DFT results

SiC [#8] by PBEsol => average C-site bond length (4 nearest neighbors) 1.798 angstrom
SnCO4 [Cc] by PBE => average C-site bond length (4 nearest neighbors) 1.398 angstrom